Simulation summary

Within a mean-field microkinetic model on RPBE//rev-vdW-DF2 (worse than guessing on published processes), two-step (AB) thermal ALD of Mo on single-crystal Mo(110), A = MoO₂Cl₂, B = (CH₃)₂NNH₂ (doses: 10 Pa for 2 s then 100 Pa for 10 s, with 5 s purges) (remark: this model missed its lab check; saturation is unsure, as dense layers rebuild the surface; no growth of Mo; that may be false, as this functional puts deposition too far uphill) is found to have a net Mo loading per cycle at T = 100 °C of 0.00 atoms/nm², a net Mo loading per cycle at T = 200 °C of 0.00 atoms/nm², a net Mo loading per cycle at T = 300 °C of 0.00 atoms/nm² and a net Mo loading per cycle at T = 400 °C of 0.00 atoms/nm².